optB86b-vdW predicts that Ge3SiS8 in I-4 has a volumetric mass density of 2.96 g/cm^3 and an energy above the lowest-energy combination of other phases of 6 meV atom⁻¹.

r2SCAN predicts that Be2Al8SiO16 in R3m has a volumetric mass density of 3.67 g/cm^3, an energy above the lowest-energy combination of other phases of 75 meV atom⁻¹ and an E_coh per atom of 6.37 eV/atom.

r2SCAN+rVV10 predicts that ZnSiSe3 in Cm has a volumetric mass density of 4.68 g/cm^3 and an E_coh per atom of 3.48 eV/atom.

r2SCAN+rVV10 predicts that InBP2 in I-42d has a volumetric mass density of 4.50 g/cm^3, an energy above the lowest-energy combination of other phases of 213 meV atom⁻¹ and an E_coh per atom of 4.22 eV/atom.

r2SCAN+rVV10 predicts that Ge4Re3Te3 in Im-3m has a volumetric mass density of 10.78 g/cm^3, an energy above the lowest-energy combination of other phases of 171 meV atom⁻¹ and an E_coh per atom of 4.68 eV/atom.

r2SCAN+rVV10 gives In3Br4 (indium bromide) in Pm-3m a volumetric mass density of 4.71 g/cm^3, an energy above the lowest-energy combination of other phases of 151 meV atom⁻¹, an E_coh per atom of 2.65 eV/atom and a DOS at the Fermi level of 0.37 per eV per atom.

r2SCAN+rVV10 predicts that Cs2ZrO3 in Cmcm has a volumetric mass density of 5.27 g/cm^3, an energy above the lowest-energy combination of other phases of -82 meV atom⁻¹ and an E_coh per atom of 5.41 eV/atom. In experiments on it, the density is 5.2 g/cm³ (orthorhombic, theoretical (X-ray) density).

PBEsol gives the Y-In-Sn compound YInSn2 in P4/mmm a volumetric mass density of 7.43 g/cm^3, an energy above the lowest-energy combination of other phases of 4 meV atom⁻¹ and a DOS at the Fermi level of 0.46 per eV per atom.

rev-vdW-DF2 gives CH2ClF in P2_1 a volumetric mass density of 1.70 g/cm^3 and an energy above the lowest-energy combination of other phases of 226 meV atom⁻¹.

r2SCAN predicts that LiBe2BO4 in I-42m has a volumetric mass density of 2.98 g/cm^3 and an energy above the lowest-energy combination of other phases of 35 meV atom⁻¹.

r2SCAN gives TlCuIn2Te4 in I-4 a volumetric mass density of 5.74 g/cm^3, an energy above the lowest-energy combination of other phases of 150 meV atom⁻¹ and an E_coh per atom of 2.76 eV/atom.

r2SCAN predicts that Ca3Ti2O7 (calcium titanium oxide) in Cmc2_1 has a volumetric mass density of 3.82 g/cm^3, an energy above the lowest-energy combination of other phases of 11 meV atom⁻¹ and an E_coh per atom of 6.35 eV/atom. In the lab, it shows a density of 3.75 g/cm³ (annealed at 1200 C).

r2SCAN gives Sc2GeS5 in Imm2 a volumetric mass density of 3.07 g/cm^3, an energy above the lowest-energy combination of other phases of 34 meV atom⁻¹ and an E_coh per atom of 4.83 eV/atom.

r2SCAN predicts that ScCo2B2 in Imm2 has a volumetric mass density of 6.00 g/cm^3, an energy above the lowest-energy combination of other phases of 194 meV atom⁻¹, an E_coh per atom of 5.52 eV/atom and a DOS at the Fermi level of 0.31 per eV per atom.

r2SCAN+rVV10 predicts that the Ag-Cd-In compound Ag3CdIn4 in I4/mmm has a volumetric mass density of 8.92 g/cm^3, an energy above the lowest-energy combination of other phases of 82 meV atom⁻¹, an E_coh per atom of 2.64 eV/atom and a DOS at the Fermi level of 0.30 per eV per atom.

r2SCAN+rVV10 predicts that MgCN2 in I-42d has a volumetric mass density of 3.52 g/cm^3, an energy above the lowest-energy combination of other phases of 538 meV atom⁻¹ and an E_coh per atom of 5.03 eV/atom.